Calculated properties

O2* → 2 O* on acac-precovered Ir(211) (1.6 acac/nm²), 1.82 nm² cell, acac: acetylacetonate; RPBE//rev-vdW-DF2 (remark: the layer has a lower arrangement that the search missed; the search may have missed a lower arrangement of the layer; no saddle was found on the path); energy of the highest point on the proposed reaction path with respect to the isolated adsorbed products 2.42 eV; barrier along the proposed path, relative to the gas-phase reactant -2.04 eV